Calculated properties

crystal  symmetry  method  remark  result
Ca2ZrTiSi2O10  P-1  HSE06 hybrid DFT  -  electronic permittivity 3.52; refractive index 1.88; birefringence 0.128; reflectance below the gap 0.093; electronic polarisability 21.1 Å³ per formula unit
Sr3Mn2VO9  P2/c  r2SCAN+U and HSE06  has imaginary modes  electronic permittivity 8.16; refractive index 2.86; birefringence 0.585; reflectance below the gap 0.232; electronic polarisability 28.8 Å³ per formula unit; highest polar longitudinal frequency 793 cm-1